DFT results

formula; space group; system; theory; remark; E_strain [meV/atom]
W2MoN3; P3m1; -2% biaxial strain in the (0001) plane; AM05; doubtful; 13.74